crystal & symmetry & system & method & remark & substitutional energy [eV] \\
\hline
trigonal Ga$_{3}$AlAs$_{4}$ & P3m1, #156 & Si replacing As (site 1 of 4), 1 out of 16 & DFT (LDA) & doubtful: it includes the strain energy of another functional's geometry & 1.22 \\
In3S4 & I41/amd & Sn substituting for In (6-fold site), 1 in 12 & DFT-PBEsol & - & 0.18 \\
PbCl2-type stannous chloride & - & Al replacing Sn, 1 out of 8 & TPSS & doubtful: it includes the strain energy of another functional's geometry & -0.05 \\
tetragonal Zr$_{3}$Pd$_{2}$Zn & P4mm, #99 & Au replacing Pd (13-fold site), 1 out of 8 & DFT-r2SCAN & - & 0.26 \\
trigonal SrLaCu$_{2}$As$_{2}$ & P$\bar{3}$m1, #164 & Sc replacing Sr, 1 out of 4 & r²SCAN+SOC & doubtful: it includes the strain energy of another functional's geometry & 1.14 \\
monoclinic Ag$_{2}$Ga$_{2}$SSe$_{3}$ & C2, #5 & Ge replacing Ga, 1 out of 8 & DFT-PBEsol & - & 1.52 \\
monoclinic KGeH$_{3}$ (potassium germyl) & P2$_{1}$/m, #11 & In replacing Ge, 1 out of 6 & DFT-PBEsol & - & 1.27 \\
tetragonal La$_{2}$Ni$_{4}$GeSb$_{3}$ & P$\bar{4}$m2, #115 & Si replacing Sb (4-fold site), 1 out of 12 & DFT-HSE06 & doubtful: it includes the strain energy of another functional's geometry & -0.21 \\
tetragonal SnGe$_{6}$Si & I$\bar{4}$, #82 & As replacing Ge (site 2 of 3), 1 out of 24 & SevenNet-l3i5 (machine-learned potential) & - & 0.18 \\
tetragonal Rh$_{2}$NiGa$_{3}$ & P4/mmm, #123 & Sn replacing Ga (14-fold site), 1 out of 12 & MACE-MPA-0 (machine-learned potential) & - & 0.92 \\
BeCd2O3 & Cmc21 & Zn substituting for Cd, 1 in 16 & DFT-PBEsol & - & -0.72 \\
tetragonal Y$_{2}$ScZn & P4mm, #99 & Zr replacing Y (next to 1 Sc, 8 Y and 4 Zn), 1 out of 16 & r²SCAN+SOC & doubtful: it includes the strain energy of another functional's geometry & 0.52 \\